Simulation summary

We ran DFT-HSE06 on interstitial O near the interface of monoclinic HfO2(001) on amorphous SiO2 (0.1 Å into the monoclinic HfO2 from interface 1, bonded to 1 O at charge +2, bonded to 2 Si at charge -2) (remark: one site in one model; its depth differs with its charge) and found that its net magnetic moment (spin only) in charge state -2 is 0.00 Bohr magnetons, its closest-neighbor bond length of the O atom, to Si, charge state -2 is 1.642 Å and its intrinsic atomic orbital (IAO) partial charge of O in charge state -2 is -0.92 e.